According to DFT-LDA, ordered Sn$_{0.5}$Ge$_{0.5}$ [Fm$\bar{3}$m, No. 225] has a crystal density of 7.056 g/cc, an average distance from each atom to its closest neighbor of 2.824 angstrom, an a of 5.647 angstrom and an average of the 6 shortest interatomic distances from the Sn site of 2.824 angstrom.

According to GGA-PBEsol, BaMoS$_4$ [I4$_1$/a, No. 88] has a crystal density of 3.682 g/cc, an average distance from each atom to its closest neighbor of 2.351 angstrom, an a of 6.337 angstrom, a cell length c of 16.24 angstrom and an average S-site bond length (first coordination sphere) of 2.184 angstrom.